Computed values

Si at the [12̄10](101̄1) STGB in hcp Ru (tilt axis [12̄10], boundary plane (101̄1)), solute replacing Ru at 1.9 Å from the GB plane, coverage of 1 atom per 0.66 nm²
functional: r²SCAN
remark: this method missed its lab check
dopant or impurity segregation energy, bulk Ru substitutional site as zero (negative if trapped): -0.10 eV

Cu at the Ru(0001)/TiN(111) coincidence interface with N-terminated TiN, one impurity atom per 1.01 nm², near-coincidence match of 16:13 surface cells, in-plane rotation 13.9°, misfit accommodated by straining TiN 0.3% and 0.3%
functional: PBEsol
remark: not checked against measurements; an idealized interface, with no sites tried inside the TiN
solute binding energy at the most stable site relative to a substitutional site in bulk Ru, negative if bound: -0.70 eV